Simulation summary

HISS predicts that N_i near the a-Al2O3/a-InGaZnO4 interface (1.1 Å into the amorphous InGaZnO4 from interface 1, bonded to 1 Ga + 2 O at charge +3, bonded to 1 Al + 1 Ga + 1 O + 1 Zn at charge -1) (remark: one site in one model; the glass itself may hold the carrier; not converged with the cell's size; the same calculation in HSE06 missed its lab check) has a transition level above valence band of amorphous InGaZnO4 (+3/+1) of 2.69 eV.